First-principles data

1. ordered Ta₀.₅Nb₀.₅P (P6̄m2, #187), under biaxial strain of +1.5% in the (0001) plane: PBEsol (remark: doubtful) DOS within ~0.2 eV of EF 0.197 states/eV per atom
2. KScHf₂O₆ (Pmm2, #25): PBE computed Eg (direct) 3.854 eV